Mn<sub>4</sub>Ge in #12
functional: r2SCAN meta-GGA
bulk modulus B<sub>0</sub>: 77 GPa